DFT results

We ran r2SCAN on Zr3Rh2Cu (#65) and found that its electron occupation of the 4d subshell per zirconium atom is 3.0, its occupied Zr 4d band center relative to the Fermi level is -2.65 eV, its electron occupation of the 4d subshell per rhodium atom is 8.3, its occupied Rh 4d band center relative to the Fermi level is -3.24 eV, its electron occupation of the 3d subshell per copper atom is 9.7 and its occupied Cu 3d band center relative to the Fermi level is -3.40 eV. When Pd4Cu2Al (#1) is calculated with r2SCAN, the electron occupation of the 4d subshell per palladium atom is 9.4, the occupied Pd 4d band center relative to the Fermi level is -3.00 eV, the electron occupation of the 3d subshell per copper atom is 9.8, the occupied Cu 3d band center relative to the Fermi level is -2.52 eV, the electron occupation of the 3p subshell per aluminum atom is 2.1 and the occupied Al 3p band center relative to the Fermi level is -4.06 eV. When BaNi4In6 (I-42m) is calculated with r2SCAN, the electron occupation of the 5p subshell per barium atom is 5.9, the occupied Ba 5p band center relative to the Fermi level is -13.36 eV, the electron occupation of the 3d subshell per nickel atom is 8.9, the occupied Ni 3d band center relative to the Fermi level is -1.63 eV, the electron occupation of the 5s subshell per indium atom is 1.3 and the occupied In 5s band center relative to the Fermi level is -5.30 eV. We ran r²SCAN+rVV10 on C9H12O5 (P21) and found that its electron occupation of the 2p subshell per carbon atom is 2.6, its normalized first moment of the occupied C 2p projected density of states about the VBM is -4.89 eV, its electron occupation of the 1s subshell per hydrogen atom is 0.7, its normalized first moment of the occupied H 1s projected density of states about the VBM is -4.89 eV, its electron occupation of the 2p subshell per oxygen atom is 4.5 and its normalized first moment of the occupied O 2p projected density of states about the VBM is -3.47 eV. We ran r2SCAN on La2ScAu3Al4 (P-4m2) and found that its electron occupation of the 5d subshell per gold atom is 9.5, its occupied Au 5d band center relative to the Fermi level is -5.29 eV, its electron occupation of the 3p subshell per aluminum atom is 2.4 and its occupied Al 3p band center relative to the Fermi level is -2.49 eV. We ran r2SCAN on La3Ir2Pt2Ge4 (Immm) and found that its electron occupation of the 5d subshell per platinum atom is 9.0, its occupied Pt 5d band center relative to the Fermi level is -3.59 eV, its electron occupation of the 4s subshell per germanium atom is 1.3, its occupied Ge 4s band center relative to the Fermi level is -9.22 eV, its electron occupation of the 4p subshell per germanium atom is 2.9 and its occupied Ge 4p band center relative to the Fermi level is -3.42 eV. When Pd3S (#82) is calculated with r2SCAN, the electron occupation of the 4d subshell per palladium atom is 9.3, the occupied Pd 4d band center relative to the Fermi level is -2.78 eV, the electron occupation of the 3p subshell per sulfur atom is 4.3 and the occupied S 3p band center relative to the Fermi level is -6.13 eV. When Ba2Pt4SnSb3 (#115) is calculated with r2SCAN, the electron occupation of the 5p subshell per barium atom is 6.0, the occupied Ba 5p band center relative to the Fermi level is -13.45 eV, the electron occupation of the 5d subshell per platinum atom is 9.2, the occupied Pt 5d band center relative to the Fermi level is -3.37 eV, the electron occupation of the 5s subshell per tin atom is 1.6 and the occupied Sn 5s band center relative to the Fermi level is -7.44 eV. We ran r²SCAN+rVV10 on K2TlLaCl6 (#14) and found that its electron occupation of the 3p subshell per potassium atom is 6.0, its normalized first moment of the occupied K 3p projected density of states about the VBM is -11.83 eV, its electron occupation of the 6s subshell per thallium atom is 1.9, its normalized first moment of the occupied Tl 6s projected density of states about the VBM is -2.73 eV, its electron occupation of the 6p subshell per thallium atom is 0.8 and its electron occupation of the 5d subshell per lanthanum atom is 1.6. When Sc4Co4Ga (#12) is calculated with r2SCAN, the electron occupation of the 3d subshell per scandium atom is 1.8, the occupied Sc 3d band center relative to the Fermi level is -1.87 eV, the electron occupation of the 3d subshell per cobalt atom is 7.9, the occupied Co 3d band center relative to the Fermi level is -2.07 eV, the electron occupation of the 4s subshell per gallium atom is 1.3 and the occupied Ga 4s band center relative to the Fermi level is -7.09 eV. When La2Ru (#62) is calculated with r2SCAN, the electron occupation of the 5d subshell per lanthanum atom is 2.0, the occupied La 5d band center relative to the Fermi level is -1.71 eV, the electron occupation of the 4f subshell per lanthanum atom is 0.2, the occupied La 4f band center relative to the Fermi level is -1.70 eV, the electron occupation of the 4d subshell per ruthenium atom is 7.4 and the occupied Ru 4d band center relative to the Fermi level is -1.98 eV. We ran r2SCAN on La3In2Ga (#164) and found that its electron occupation of the 5p subshell per indium atom is 1.9, its occupied In 5p band center relative to the Fermi level is -1.51 eV, its electron occupation of the 4s subshell per gallium atom is 1.3, its occupied Ga 4s band center relative to the Fermi level is -5.82 eV, its electron occupation of the 4p subshell per gallium atom is 2.0 and its occupied Ga 4p band center relative to the Fermi level is -1.34 eV.